Q: What does HSE06 give for Al impurity on a mixed (Ge,Si) site at the interface between C49-TiSi2(010) and Si0.5Ge0.5(001) (2D concentration of 1.62×10¹⁴ atoms per cm²) (remark: a nearly equal site gives another shift; an idealized interface; the same calculation in r2SCAN failed its lab check)?
A: The segregation energy (from the interior of Si0.5Ge0.5) is -1.07 eV, the segregation energy (from the interior of C49-TiSi2) is -0.28 eV, the partition energy (inside C49-TiSi2 less inside Si0.5Ge0.5) is -0.79 eV and the shift of the electron barrier (doped less clean) is 0.29 eV.

Q: What does r2SCAN give for WSi2(110) film on Si(001) substrate, Sc on the W site at the interface (2D concentration of 1.12×10¹⁴ atoms per cm²) (remark: another sort of site lies lower; a lone dopant may differ; an idealized interface; this method failed its lab check)?
A: The segregation energy (from the interior of WSi2) is -0.78 eV and the shift of the electron barrier (doped less clean) is 0.02 eV.